First-principles data

When tetragonal LaRh₂Si₂ (P4/nmm, No. 129) is calculated with r²SCAN, the mean Bader charge (La) is 1.58 e, the mean Bader charge (Rh) is -1.13 e and the mean Bader charge (Si) is 0.34 e.
When monoclinic Na₂ThTe₃ (C2/m, No. 12) is calculated with r2SCAN+rVV10, the mean Bader charge (Na) is 0.85 e, the mean Bader charge (Th) is 2.07 e and the mean Bader charge (Te) is -1.26 e.
We ran r2SCAN+rVV10 on RbLuMnSe3 (Cmcm) and found that its mean Bader charge (Rb) is 0.82 e, its mean Bader charge (Lu) is 1.91 e, its mean Bader charge (Mn) is 1.02 e and its mean Bader charge (Se) is -1.25 e.
We ran r²SCAN on tetragonal CaNiPdGa₂ (I4̄m2, No. 119) and found that its mean Bader charge (Ca) is 1.41 e, its mean Bader charge (Ni) is -0.33 e, its mean Bader charge (Pd) is -0.81 e and its mean Bader charge (Ga) is -0.14 e.
When Y6Rh2In (Immm) is calculated with r²SCAN, the mean Bader charge (Y) is 1.18 e, the mean Bader charge (Rh) is -2.39 e and the mean Bader charge (In) is -2.29 e.
When La2Pt2In (Cmmm) is calculated with r²SCAN, the mean Bader charge (La) is 1.52 e, the mean Bader charge (Pt) is -1.27 e and the mean Bader charge (In) is -0.49 e.
We ran r²SCAN on cubic HfMnFeAl (F4̄3m, No. 216) and found that its mean Bader charge (Hf) is 1.11 e, its mean Bader charge (Mn) is -0.59 e, its mean Bader charge (Fe) is -1.13 e and its mean Bader charge (Al) is 0.61 e.
We ran r²SCAN on Ba2BiO4 (P1) and found that its mean Bader charge (Ba) is 1.55 e, its mean Bader charge (Bi) is 2.20 e and its mean Bader charge (O) is -1.33 e.
When SnVSbO6 (P42nm) is calculated with r2SCAN+U, the mean Bader charge (Sn) is 2.62 e, the mean Bader charge (V) is 2.02 e, the mean Bader charge (Sb) is 3.09 e and the mean Bader charge (O) is -1.29 e.
We ran r2SCAN+U on trigonal Rb₃MgMn₂F₉ (P3̄m1, No. 164) and found that its mean Bader charge (Rb) is 0.90 e, its mean Bader charge (Mg) is 1.79 e, its mean Bader charge (Mn) is 1.64 e and its mean Bader charge (F) is -0.86 e.
We ran r²SCAN on monoclinic TlSeO₃ (P2₁/c, No. 14) and found that its mean Bader charge (Tl) is 1.28 e, its mean Bader charge (Se) is 2.06 e and its mean Bader charge (O) is -1.11 e.
We ran r2SCAN+rVV10 on K2PdICl3 (Amm2) and found that its mean Bader charge (K) is 0.86 e, its mean Bader charge (Pd) is 0.49 e, its mean Bader charge (I) is -0.35 e and its mean Bader charge (Cl) is -0.62 e.
When monoclinic BaMnBr₅ (C2/c, No. 15) is calculated with r2SCAN+U+rVV10, the mean Bader charge (Ba) is 1.62 e, the mean Bader charge (Mn) is 1.41 e and the mean Bader charge (Br) is -0.60 e.
When monoclinic Sr₂InSnO₆ (P2₁/c, No. 14) is calculated with r²SCAN, the mean Bader charge (Sr) is 1.63 e, the mean Bader charge (In) is 1.99 e, the mean Bader charge (Sn) is 2.56 e and the mean Bader charge (O) is -1.30 e.
When Sr3Mg2As4 (C2/m) is calculated with r2SCAN+rVV10, the mean Bader charge (Sr) is 1.42 e, the mean Bader charge (Mg) is 1.57 e and the mean Bader charge (As) is -1.85 e.
We ran r²SCAN on cubic Sr₃Ni₄Ge₄ (I4̄3m, No. 217) and found that its mean Bader charge (Sr) is 1.32 e, its mean Bader charge (Ni) is -0.33 e and its mean Bader charge (Ge) is -0.66 e.
We ran r²SCAN on trigonal Sc₂Hf₃N₄ (P3̄m1, No. 164) and found that its mean Bader charge (Sc) is 1.78 e and its mean Bader charge (N) is -1.94 e.
We ran r²SCAN on Re3Fe2 (P4132) and found that its mean Bader charge (Re) is -0.08 e and its mean Bader charge (Fe) is 0.11 e.
We ran r²SCAN on La8ScMg2 (C2/m) and found that its mean Bader charge (La) is 0.10 e, its mean Bader charge (Sc) is 0.15 e and its mean Bader charge (Mg) is -0.47 e.
We ran r²SCAN on trigonal Ba₃Tm₂ReO₉ (P3̄m1, No. 164) and found that its mean Bader charge (Ba) is 1.58 e, its mean Bader charge (Tm) is 2.14 e, its mean Bader charge (Re) is 2.85 e and its mean Bader charge (O) is -1.32 e.
When triclinic C₈H₉NO₄S (P1̄, No. 2) is calculated with r2SCAN+rVV10, the mean Bader charge (C) is 0.22 e, the mean Bader charge (H) is 0.20 e, the mean Bader charge (O) is -1.32 e, the mean Bader charge (N) is -1.47 e and the mean Bader charge (S) is 3.16 e.
We ran r2SCAN+U+rVV10 on KAgMnI4 (I-4) and found that its mean Bader charge (K) is 0.84 e, its mean Bader charge (Ag) is 0.33 e, its mean Bader charge (Mn) is 1.17 e and its mean Bader charge (I) is -0.59 e.
We ran r²SCAN on tetragonal YHfSn (P4/nmm, No. 129) and found that its mean Bader charge (Y) is 1.58 e, its mean Bader charge (Hf) is 0.47 e and its mean Bader charge (Sn) is -2.04 e.
We ran r²SCAN on tetragonal Ta₃Nb₂Au (P4/mmm, No. 123) and found that its mean Bader charge (Ta) is 0.36 e, its mean Bader charge (Nb) is 0.16 e and its mean Bader charge (Au) is -1.40 e.